SrMg2As2 [P-3m1], (10-11) surface, 6.8 Å film
functional: r2SCAN meta-GGA
IP: 4.01 eV